DFT results

Within r2SCAN+rVV10, Bi substituting for Cd in PbCdI4 in C2/m (1 in 6) is found to have a calculated maximum bandgap in the neighbourhood of the Fermi energy of 2.285 eV and a calculated E_LUMO − E_HOMO of 0.000 eV.
AgC4N3 in Ima2, no. 46 was studied in r2SCAN+D3(BJ)-ATM, where its calculated maximum bandgap in the neighbourhood of the Fermi energy equals 3.721 eV and its calculated E_LUMO − E_HOMO equals 3.721 eV.
Gallium replacing cadmium in Pb3CdSSe3 in P1, no. 1 (1 out of 4) was studied in rev-vdW-DF2 (remark: doubtful: the cells may differ in a second way, such as a distortion that only some of them made, so their differences needn't come from the stated change), where its calculated maximum bandgap in the neighbourhood of the Fermi energy equals 0.325 eV.
ordered Ge0.7Si0.3 in I-4m2, no. 119 was studied in hybrid DFT (HSE06), where its calculated maximum bandgap in the neighbourhood of the Fermi energy equals 0.946 eV and its calculated E_LUMO − E_HOMO equals 0.946 eV.